Simulation summary

iPrOH adsorbed on fluorinated wurtzite ZnO(10-10), with 11.9 F per nm², coverage 0.75 per nm², intact / rev-vdW-DF2//r2SCAN+rVV10 (remark: not checked against measurements; the surface is metastable, as it has a lower form; a bond of the surface opens) / adsorption energy, defined as E(adsorbate/surface) − E(surface) − E(free adsorbate) -1.12 eV
Si2H6 adsorbed on Si-terminated TaSi2(10-12) precovered with 7.9 CH3O per nm², 1.53 nm² cell / r2SCAN+rVV10//rev-vdW-DF2 (remark: the same calculation in rev-vdW-DF2 missed its lab check on clean surfaces; the surface itself rearranges; the layer rearranges into a lower form than its reference; an adsorbed state may be short-lived; it may split as it lands; the layer has a lower arrangement that the search missed; the search may have missed a lower arrangement of the layer; may include a further rebuilding of the surface) / energy of adsorption (negative = exothermic) -0.30 eV
AlCl3 adsorbed on Cl-precovered (5.6 nm⁻²) Al-terminated RuAl(100), 1.07 nm² cell / rev-vdW-DF2 (remark: this method missed its lab check on clean surfaces; the search may have missed a lower arrangement of the layer) / energy of adsorption (negative = exothermic) -2.05 eV / adsorption energy relative to that on the clean surface (positive = destabilized) 0.49 eV
AlI3 adsorbed on Al-terminated θ-CuAl2(001) precovered with 2.2 Me-amd per nm², 1.83 nm² cell, Me-amd: N,N'-dimethylacetamidinate / r2SCAN+rVV10//rev-vdW-DF2 (remark: the same calculation in rev-vdW-DF2 missed its lab check on clean surfaces; the layer rearranges into a higher form than its reference, and a lower one may exist; the layer has a lower arrangement that the search missed) / energy of adsorption (negative = exothermic) -2.58 eV
Cl2 adsorbed on bare bixbyite-structured In2O3(111), coverage 0.56 per nm², intact / ωB97M-V//r2SCAN+rVV10 (remark: not checked against measurements; at best metastable, as a reacted form is lower in r2SCAN+rVV10) / adsorption energy, defined as E(adsorbate/surface) − E(surface) − E(free adsorbate) -0.47 eV
acetylacetone (enol) adsorbed on amorphous Si3N4 with 4.3 F and 4.3 NH per nm², coverage 0.86 per nm², intact / r2SCAN+rVV10 (remark: not checked against measurements; one small patch, and a learned potential made the glass; the surface is metastable, as it has a lower form) / adsorption energy, defined as E(adsorbate/surface) − E(surface) − E(free adsorbate) -0.84 eV
Ru(acac)3 adsorbed on Ru(0001) precovered with 15.7 Zn per nm², 1.59 nm² cell, acac: acetylacetonate / r2SCAN+rVV10//rev-vdW-DF2 (remark: the same calculation in rev-vdW-DF2 missed its lab check on clean surfaces) / energy of adsorption (negative = exothermic) -0.74 eV
CH3 on Al/Ir-terminated IrAl(110) with 9.8 preadsorbed Al atoms/nm², 1.02 nm² cell / RPBE//rev-vdW-DF2 (remark: the same calculation in rev-vdW-DF2 missed its lab check on clean surfaces; the search may have missed a lower arrangement of the layer) / energy of adsorption (negative = exothermic) -2.52 eV / adsorption energy relative to that on the clean surface (positive = destabilized) -0.94 eV
H2 adsorbed on I-precovered (2.9 nm⁻²) Al-terminated Al3Ta(110), 1.4 nm² cell / optB88-vdW//rev-vdW-DF2 (remark: the same calculation in rev-vdW-DF2 missed its lab check on clean surfaces) / energy of adsorption (negative = exothermic) -0.08 eV / adsorption energy relative to that on the clean surface (positive = destabilized) -0.01 eV
NO(ads) on Mo(110) with an initial acetylacetonate coverage of 2.3 per nm², 1.75 nm² cell, acac: acetylacetonate / r2SCAN+rVV10//rev-vdW-DF2 (remark: the same calculation in rev-vdW-DF2 missed its lab check on clean surfaces; the layer has a lower arrangement that the search missed) / energy of adsorption (negative = exothermic) -3.79 eV
AlMe2(OiPr) adsorbed on fluorinated bixbyite Y2O3(111), with 3.1 bridging F per nm², coverage 0.52 per nm², intact / HSE06-D3//r2SCAN+rVV10 (remark: not checked against measurements; counts from the monomer, though the vapour can be largely dimers) / adsorption energy, defined as E(adsorbate/surface) − E(surface) − E(free adsorbate) -3.60 eV
SiH3N(CH3)2 on NiSi(111) with mixed Ni/Si termination and a dmap precoverage of 1.9 per nm², 1.54 nm² cell, dmap: 1-dimethylamino-2-propoxide / RPBE//rev-vdW-DF2 (remark: the same calculation in rev-vdW-DF2 missed its lab check on clean surfaces; an adsorbed state may be short-lived; the layer has a lower arrangement that the search missed) / energy of adsorption (negative = exothermic) -0.15 eV
CH3OH(ads) on Rh(100) / r2SCAN+rVV10//rev-vdW-DF2 (remark: the same calculation in rev-vdW-DF2 missed its lab check) / energy of adsorption (negative = exothermic) -0.83 eV / formation energy E_f with respect to gaseous CH4, H2O and H2 0.45 eV
HCOOH adsorbed on Ir(111) precovered with 2.9 CH2CHCH2 per nm², 1.03 nm² cell / r2SCAN+rVV10//rev-vdW-DF2 (remark: the same calculation in rev-vdW-DF2 missed its lab check on clean surfaces) / energy of adsorption (negative = exothermic) -0.86 eV / adsorption energy relative to that on the clean surface (positive = destabilized) 0.10 eV
atom of chlorine bound to the silicon-terminated (10-12) face of NbSi2 already covered with 7.8 CH3 units per square nanometer, 1.53 nm² cell / rev-vdW-DF2 (remark: this method missed its lab check on clean surfaces; the surface itself rearranges; may include a further rebuilding of the surface) / energy of adsorption (negative = exothermic) -3.49 eV / adsorption energy relative to that on the clean surface (positive = destabilized) 0.24 eV
PF3 adsorbed on Al/Rh-terminated RhAl(110) precovered with 7.9 P per nm², 1.01 nm² cell / r2SCAN+rVV10//rev-vdW-DF2 (remark: the same calculation in rev-vdW-DF2 missed its lab check on clean surfaces; the layer has a lower arrangement that the search missed; the search may have missed a lower arrangement of the layer) / energy of adsorption (negative = exothermic) -0.47 eV
iPrOH adsorbed on GaN(0001), with NH2 on three in four of the top Ga atoms and NH3 on the rest, coverage 0.95 per nm², intact / rev-vdW-DF2//r2SCAN+rVV10 (remark: not checked against measurements; the slab has an unscreened polarization field) / adsorption energy, defined as E(adsorbate/surface) − E(surface) − E(free adsorbate) -0.44 eV
WF6 on N(CH3)2-precovered (3.2 nm⁻²) Si-terminated tetragonal WSi2(112), 1.24 nm² cell / RPBE//rev-vdW-DF2 (remark: the same calculation in rev-vdW-DF2 missed its lab check on clean surfaces) / energy of adsorption (negative = exothermic) 0.14 eV / adsorption energy relative to that on the clean surface (positive = destabilized) 0.40 eV
cyclo[CH(SiH3)CHCHCHCH] adsorbed on Si-terminated HfSi(210) (axes b < c < a) / r2SCAN+rVV10//rev-vdW-DF2 (remark: the same calculation in rev-vdW-DF2 missed its lab check) / energy of adsorption (negative = exothermic) -2.07 eV / formation energy E_f with respect to gaseous SiH4, CH4 and H2 4.69 eV
NO-adsorbed hydroxylated m-HfO2 (001) surface, 7.6 bridging OH groups/nm², coverage 0.95 per nm², intact / r2SCAN+rVV10 (remark: not checked against measurements) / adsorption energy, defined as E(adsorbate/surface) − E(surface) − E(free adsorbate) -0.51 eV
Ge(100)-(2×1) with one OH and one H on each dimer (OH all on the same side of the row) and adsorbed NO, coverage 0.78 per nm², intact / rev-vdW-DF2//r2SCAN+rVV10 (remark: not checked against measurements; at best metastable, as a reacted form is lower in r2SCAN+rVV10) / adsorption energy, defined as E(adsorbate/surface) − E(surface) − E(free adsorbate) -0.23 eV
CoCp(CO)2 adsorbed on fluorinated anatase TiO2(101), with 5.2 terminal F and 5.2 bridging F per nm², coverage 0.86 per nm², intact / RPBE-D3//r2SCAN+rVV10 (remark: not checked against measurements; its spin isn't that in which it was relaxed; the gap nearly closes, so it's sensitive to the cell and method) / adsorption energy, defined as E(adsorbate/surface) − E(surface) − E(free adsorbate) -0.62 eV
SiH2Cl2 adsorbed on Si-terminated CoSi2(111) precovered with 3.4 acac per nm², 1.49 nm² cell, acac: acetylacetonate / RPBE//rev-vdW-DF2 (remark: the same calculation in rev-vdW-DF2 missed its lab check on clean surfaces; the surface itself rearranges; the layer rearranges into a lower form than its reference; an adsorbed state may be short-lived; the layer has a lower arrangement that the search missed) / energy of adsorption (negative = exothermic) 0.12 eV
adsorbed SiH2Cl2 on the silicon-terminated (110) surface of Mo3Si already bearing 3.7 N(CH3)2 per square nanometer, 1.35 nm² cell / rev-vdW-DF2 (remark: this method missed its lab check on clean surfaces; the layer rearranges into a higher form than its reference, and a lower one may exist; the search may have missed a lower arrangement of the layer) / energy of adsorption (negative = exothermic) -1.21 eV
AlHMe2 adsorbed on Si(111), with one H on each top Si atom, coverage 0.87 per nm², intact / ωB97M-V//r2SCAN+rVV10 (remark: not checked against measurements; counts from the monomer, though the vapour can be largely dimers) / adsorption energy, defined as E(adsorbate/surface) − E(surface) − E(free adsorbate) -0.49 eV
AlEt3 adsorbed on α-cristobalite SiO2(101) with 4.9 F per nm², coverage 0.61 per nm², intact / rev-vdW-DF2//r2SCAN+rVV10 (remark: not checked against measurements; counts from the monomer, though the vapour can be largely dimers) / adsorption energy, defined as E(adsorbate/surface) − E(surface) − E(free adsorbate) -0.56 eV
ScCp3 adsorbed on Al/Sc-terminated Al3Sc(111) precovered with 10.3 Sc per nm², 2.03 nm² cell / optB88-vdW//rev-vdW-DF2 (remark: the same calculation in rev-vdW-DF2 missed its lab check on clean surfaces; an adsorbed state may be short-lived; it may split as it lands) / energy of adsorption (negative = exothermic) -4.04 eV
AlI3 adsorbed on Cl-precovered (10.0 nm⁻²) Al-terminated Al3Ti(110), 1.4 nm² cell / optB88-vdW//rev-vdW-DF2 (remark: the same calculation in rev-vdW-DF2 missed its lab check on clean surfaces; the surface itself rearranges; the layer has a lower arrangement that the search missed; may include a further rebuilding of the surface) / energy of adsorption (negative = exothermic) -1.08 eV
adsorbed Al(CH3)2Cl on NiAl(110) (mixed Al/Ni termination, 22.4 Ni/nm² preadsorbed), 0.94 nm² cell / RPBE//rev-vdW-DF2 (remark: the same calculation in rev-vdW-DF2 missed its lab check on clean surfaces; the surface itself rearranges; the program warned about an electronic state; the layer rearranges into a higher form than its reference, and a lower one may exist) / energy of adsorption (negative = exothermic) -1.97 eV / adsorption energy relative to that on the clean surface (positive = destabilized) -1.71 eV
AlMe2(OiPr) adsorbed on bare GaAs(110), coverage 0.74 per nm², intact / RPBE-D3//r2SCAN+rVV10 (remark: the same calculation in r2SCAN+rVV10 missed its lab check; counts from the monomer, though the vapour can be largely dimers) / adsorption energy, defined as E(adsorbate/surface) − E(surface) − E(free adsorbate) -1.39 eV
C2H6 adsorbed on bare hexagonal La2O3(0001), coverage 0.83 per nm², intact / rev-vdW-DF2//r2SCAN+rVV10 / adsorption energy, defined as E(adsorbate/surface) − E(surface) − E(free adsorbate) -0.22 eV
Co(acac)2 adsorbed on Co/Si-terminated CoSi(100) precovered with 20.5 Co per nm², 1.56 nm² cell, acac: acetylacetonate / rev-vdW-DF2 (remark: this method missed its lab check on clean surfaces) / energy of adsorption (negative = exothermic) -3.85 eV / adsorption energy relative to that on the clean surface (positive = destabilized) -0.95 eV